DFT results

formula  case  functional  remark  stable charge with the Fermi level at the VBM of Al0.25Ga0.75N [e]  stable charge with the Fermi level at the CBM of Al0.25Ga0.75N [e]
an N dangling bond (backed by three Ga) near the interface of SiO2 on the polar faces of Al0.25Ga0.75N  1.1 Å into the Al0.25Ga0.75N from interface 2, the N face, (000-1), of Al0.25Ga0.75N against SiO2  HISS  one site in one model; shallow levels aren't counted  0.00  -1
N vacancy near the interface of Si3N4 deposited on the polar faces of Al0.25Ga0.75N  3.7 Å into the amorphous Si3N4 from interface 2, the N face, (000-1), of Al0.25Ga0.75N against Si3N4, at a site bonded to 3 Si  TASK  one site in one model; shallow levels aren't counted; includes a wider rearrangement of the stack; the defect moves or rebonds away from this site  3  -1